When an O atom (bonded to 3 In; 3.52 Å from the defect) at interstitial H (charge -1; as H on metal; nearest metals In at 1.9 Å, In at 2.0 Å, In at 2.7 Å, In at 2.9 Å and In at 3.4 Å) in amorphous oxide of In and Zn in the atomic ratio 5:1 is calculated with HSE06 on r2SCAN geometries (remark: such values missed their lab check; a learned potential made the glass; usually not the lowest form at this charge; includes a lasting rearrangement of the glass), the ¹⁷O quadrupole coupling constant (C_Q) is 3.45 MHz.
We ran DFT (r2SCAN) on an O atom (bonded to 1 In, 1 Ga and 2 Zn at 1.89 to 2.19 Å) in a-InGaZnO4 (cooling rate 3 K/ps) (defect-free, melt-quenched sample 7) (remark: such values missed their lab check; a learned potential made the glass) and found that its ¹⁷O quadrupole coupling constant (C_Q) is 2.89 MHz and its quadrupole asymmetry parameter η is 0.75.
When an O atom (bonded to 1 In and 2 Ga at 1.90 to 2.24 Å) in amorphous oxide of In and Ga in the atomic ratio 1:1 (defect-free, melt-quenched sample 1) is calculated with LAK on r2SCAN geometries (remark: such values missed their lab check; a learned potential made the glass), the ¹⁷O quadrupole coupling constant (C_Q) is 5.57 MHz.
When an O atom (bonded to 2 In and 1 Zn; 3.83 Å from the defect) at interstitial H (charge -1; as H on metal; nearest metals Zn at 1.7 Å, In at 2.0 Å, In at 2.6 Å, Zn at 3.0 Å and Ga at 3.1 Å) in amorphous indium gallium zinc oxide with an atomic ratio of In:Ga:Zn = 5:1:6 is calculated with DFT (r2SCAN) (remark: such values missed their lab check; a learned potential made the glass; usually not the lowest form at this charge), the ¹⁷O quadrupole coupling constant (C_Q) is 5.69 MHz and the quadrupole asymmetry parameter η is 0.13.
We ran LAK on r2SCAN geometries on an O atom (bonded to 2 In, 1 Ga and 1 Zn; 3.98 Å from the defect) at interstitial H (charge -1; as a hydroxyl; nearest metals Zn at 2.3 Å, Zn at 2.6 Å, Zn at 2.6 Å, In at 2.7 Å and Ga at 3.0 Å) in amorphous indium gallium zinc oxide with an atomic ratio of In:Ga:Zn = 5:1:3 (remark: such values missed their lab check; a learned potential made the glass; it may ionize in a larger cell; metals trap two of the electrons, and in HSE06 such forms are almost never as stable as charge +1; the sign means little, as η is near 1) and found that its ¹⁷O quadrupole coupling constant (C_Q) is -2.12 MHz.
When an O atom (bonded to 4 In; 3.37 Å from the defect) at an O vacancy (charge 0; the missing O was bonded to 4 In; nearest metals In at 1.6 Å, In at 1.8 Å, In at 2.4 Å, In at 2.5 Å and In at 3.7 Å) in amorphous In2O3 is calculated with HSE06 on r2SCAN geometries (remark: such values missed their lab check; a learned potential made the glass), the ¹⁷O quadrupole coupling constant (C_Q) is 2.81 MHz.
We ran HSE06 on r2SCAN geometries on an O atom (bonded to 2 Ga and 2 Zn; 3.88 Å from the defect) at an O vacancy (charge +2; the missing O was bonded to 1 Ga and 3 Zn; nearest metals Ga at 2.1 Å, Zn at 2.2 Å, Zn at 2.4 Å, Zn at 3.1 Å and Zn at 3.1 Å) in amorphous Ga-Zn oxide (Ga:Zn = 1:2) (remark: such values missed their lab check; a learned potential made the glass) and found that its ¹⁷O quadrupole coupling constant (C_Q) is 4.33 MHz.
We ran HSE06 on r2SCAN geometries on an O atom (bonded to 2 In and 1 Ga; to 2 In and 2 Ga without the defect; 3.84 Å from the defect) at an O vacancy holding two H (charge +2; as one H on metal and a hydroxyl; the missing O was bonded to 1 In and 2 Ga; nearest metals Ga at 1.8 Å, In at 2.1 Å, Ga at 2.2 Å, In at 3.3 Å and Ga at 3.6 Å) in amorphous oxide of In and Ga in the atomic ratio 1:2 (remark: such values missed their lab check; a learned potential made the glass; the structure isn't a minimum in HSE06) and found that its ¹⁷O quadrupole coupling constant (C_Q) is 6.53 MHz.
We ran HSE06 on r2SCAN geometries on an O atom (bonded to 3 In and 1 Zn; 3.15 Å from the defect) at an O vacancy holding one H (charge +1; as H on metal; the missing O was bonded to 1 In and 3 Zn; nearest metals Zn at 1.7 Å, In at 2.2 Å, Zn at 2.4 Å, Zn at 2.5 Å and In at 3.3 Å) in amorphous In-Zn oxide (In:Zn = 1:1) (remark: such values missed their lab check; a learned potential made the glass) and found that its ¹⁷O quadrupole coupling constant (C_Q) is 1.06 MHz.
We ran r2SCAN with semicore states on an O atom (bonded to 3 In and 1 Ga at 1.88 to 2.61 Å) in amorphous indium gallium zinc oxide with an atomic ratio of In:Ga:Zn = 2:2:1 (defect-free, melt-quenched sample 1) (remark: such values missed their lab check; a learned potential made the glass) and found that its ¹⁷O quadrupole coupling constant (C_Q) is -3.64 MHz.
When an O atom (bonded to 4 In at 2.18 to 2.31 Å) in amorphous indium gallium zinc oxide with an atomic ratio of In:Ga:Zn = 10:1:1 (defect-free, melt-quenched sample 1) is calculated with DFT (r2SCAN) (remark: such values missed their lab check; a learned potential made the glass), the ¹⁷O quadrupole coupling constant (C_Q) is 1.26 MHz and the quadrupole asymmetry parameter η is 0.42.
When an O atom (neighbours Zn at 1.93 Å (which has 3 O), In at 2.03 Å (5 O), In at 2.06 Å (5 O); 2.8 Å from the defect) at interstitial H (charge -1; as H on metal; nearest metals Zn at 1.6 Å, Zn at 1.7 Å, Ga at 3.1 Å, In at 3.3 Å and In at 3.3 Å) in amorphous indium gallium zinc oxide with an atomic ratio of In:Ga:Zn = 3:1:2 is calculated with LAK on r2SCAN geometries (remark: such values missed their lab check; a learned potential made the glass; usually not the lowest form at this charge), the ¹⁷O quadrupole coupling constant (C_Q) is 4.33 MHz and the quadrupole asymmetry parameter η is 0.62.
We ran DFT (r2SCAN) on an O atom (bonded to 1 Ga and 3 Zn; to 1 Ga and 2 Zn without the defect; 3.78 Å from the defect) at an O vacancy holding one H (charge -1; as H on metal; the missing O was bonded to 2 Ga and 1 Zn; nearest metals Ga at 1.8 Å, Zn at 2.0 Å, Ga at 2.4 Å, Zn at 2.5 Å and Zn at 3.1 Å) in amorphous In-Ga-Zn oxide (In:Ga:Zn = 1:3:6) (remark: such values missed their lab check; a learned potential made the glass; it may ionize in a larger cell; metals trap two of the electrons, and in HSE06 such forms are almost never as stable as charge +1; the sign means little, as η is near 1) and found that its ¹⁷O quadrupole coupling constant (C_Q) is -2.42 MHz and its quadrupole asymmetry parameter η is 0.99.
When an O atom (bonded to 2 In and 1 Ga; 3.77 Å from the defect) at interstitial H (charge +1; as a hydroxyl; nearest metals In at 2.5 Å, In at 2.6 Å, Ga at 2.6 Å, In at 2.6 Å and In at 2.7 Å) in amorphous oxide of In and Ga in the atomic ratio 2:1 is calculated with DFT (r2SCAN) (remark: such values missed their lab check; a learned potential made the glass), the ¹⁷O quadrupole coupling constant (C_Q) is 6.45 MHz and the quadrupole asymmetry parameter η is 0.28.
When an O atom (bonded to 2 In and 2 Zn; 3.54 Å from the defect) at interstitial H (charge +1; as a hydroxyl; nearest metals In at 2.6 Å, In at 2.6 Å, Zn at 2.7 Å, Zn at 2.8 Å and Zn at 3.0 Å) in amorphous In-Zn oxide (In:Zn = 2:1) is calculated with DFT (r2SCAN) (remark: such values missed their lab check; a learned potential made the glass; includes a lasting rearrangement of the glass), the ¹⁷O quadrupole coupling constant (C_Q) is -1.06 MHz and the quadrupole asymmetry parameter η is 0.68.
We ran DFT (r2SCAN) on an O atom (neighbours Ga at 1.90 Å (which has 4 O), In at 2.15 Å (5 O), In at 2.26 Å (5 O), In at 2.30 Å (6 O); 3.95 Å from the defect) at an O vacancy holding one H (charge +1; as H on metal; the missing O was bonded to 2 In, 1 Ga and 1 Zn; nearest metals In at 2.1 Å, Ga at 2.1 Å, In at 2.2 Å, Zn at 2.4 Å and Zn at 3.4 Å) in amorphous In-Ga-Zn oxide (In:Ga:Zn = 4:1:1) (remark: such values missed their lab check; a learned potential made the glass) and found that its ¹⁷O quadrupole coupling constant (C_Q) is -2.85 MHz and its quadrupole asymmetry parameter η is 0.76.
When an O atom (bonded to 3 Ga; 2.60 Å from the defect) at interstitial H (charge -1; as H on metal; nearest metals Ga at 1.5 Å, Ga at 2.9 Å, Ga at 2.9 Å, Ga at 3.0 Å and Ga at 3.0 Å) in amorphous Ga2O3 is calculated with HSE06 on r2SCAN geometries (remark: such values missed their lab check; a learned potential made the glass; usually not the lowest form at this charge; includes a lasting rearrangement of the glass), the ¹⁷O quadrupole coupling constant (C_Q) is 6.64 MHz.
We ran HSE06 on r2SCAN geometries on an O atom (bonded to 2 Ga and 2 Zn; 3.73 Å from the defect) at an O vacancy holding one H (charge -1; as H on metal; the missing O was bonded to 3 Ga; nearest metals Ga at 1.6 Å, Ga at 1.8 Å, Ga at 2.1 Å, Ga at 3.4 Å and Ga at 3.6 Å) in amorphous indium gallium zinc oxide with an atomic ratio of In:Ga:Zn = 1:3:2 (remark: such values missed their lab check; a learned potential made the glass; metals trap two of the electrons, and in HSE06 such forms are almost never as stable as charge +1) and found that its ¹⁷O quadrupole coupling constant (C_Q) is -4.07 MHz.
We ran DFT (r2SCAN) on an O atom (bonded to 3 In and 1 Zn; 3.50 Å from the defect) at interstitial H (charge -1; as H on metal; nearest metals Zn at 1.7 Å, In at 2.0 Å, Zn at 2.4 Å, Zn at 3.1 Å and Ga at 3.3 Å) in amorphous indium gallium zinc oxide with an atomic ratio of In:Ga:Zn = 1:1:4 (remark: such values missed their lab check; a learned potential made the glass; usually not the lowest form at this charge) and found that its ¹⁷O quadrupole coupling constant (C_Q) is 2.41 MHz and its quadrupole asymmetry parameter η is 0.58.
We ran DFT (r2SCAN) on an O atom (bonded to 2 In and 2 Ga; 3.73 Å from the defect) at interstitial H (charge +1; as a hydroxyl; nearest metals Ga at 2.4 Å, In at 2.5 Å, Ga at 2.5 Å, In at 2.6 Å and In at 3.3 Å) in amorphous oxide of In and Ga in the atomic ratio 3:1 (remark: such values missed their lab check; a learned potential made the glass; the sign means little, as η is near 1) and found that its ¹⁷O quadrupole coupling constant (C_Q) is 2.44 MHz and its quadrupole asymmetry parameter η is 0.98.
We ran HSE06 on r2SCAN geometries on an O atom (bonded to 1 In and 2 Ga; 3.31 Å from the defect) at an O vacancy holding two H (charge 0; as two H on metals; the missing O was bonded to 3 In; nearest metals In at 1.9 Å, In at 2.2 Å, In at 2.3 Å, Zn at 2.9 Å and Zn at 3.2 Å) in amorphous indium gallium zinc oxide with an atomic ratio of In:Ga:Zn = 4:2:3 (remark: such values missed their lab check; a learned potential made the glass) and found that its ¹⁷O quadrupole coupling constant (C_Q) is 5.66 MHz.
When an O atom (bonded to 2 In and 1 Ga at 1.84 to 2.18 Å) in amorphous indium gallium zinc oxide with an atomic ratio of In:Ga:Zn = 3:2:1 (defect-free, melt-quenched sample 2) is calculated with r2SCAN with semicore states (remark: such values missed their lab check; a learned potential made the glass), the ¹⁷O quadrupole coupling constant (C_Q) is 6.44 MHz.
We ran HSE06 on r2SCAN geometries on an O atom (bonded to 3 In and 1 Zn; 3.74 Å from the defect) at an O vacancy holding one H (charge +1; as H on metal; the missing O was bonded to 3 In and 1 Zn; nearest metals Zn at 2.0 Å, In at 2.1 Å, In at 2.2 Å, In at 2.7 Å and Zn at 2.8 Å) in amorphous In-Zn oxide (In:Zn = 1:3) (remark: such values missed their lab check; a learned potential made the glass) and found that its ¹⁷O quadrupole coupling constant (C_Q) is -1.68 MHz.
We ran DFT (r2SCAN) on an O atom (bonded to 1 In and 2 Ga; 3.79 Å from the defect) at interstitial H (charge -1; as H on metal; nearest metals Zn at 1.7 Å, Zn at 1.7 Å, In at 2.7 Å, In at 3.2 Å and Zn at 3.4 Å) in amorphous In-Ga-Zn oxide (In:Ga:Zn = 2:1:2) (remark: such values missed their lab check; a learned potential made the glass; usually not the lowest form at this charge) and found that its ¹⁷O quadrupole coupling constant (C_Q) is 5.05 MHz and its quadrupole asymmetry parameter η is 0.58.